tetragonal Au$_{2}$CdF$_{8}$ (space group P4/mcc); r²SCAN; closest Au–F contact distance: 1.94 Å; closest Cd–F contact distance: 2.32 Å
rhombohedral Pd$_{3}$YBa$_{4}$O$_{12}$ (space group R$\bar{3}$m); r²SCAN; closest Pd–O contact distance: 1.94 Å; closest Y–O contact distance: 2.18 Å; closest Ba–O contact distance: 2.93 Å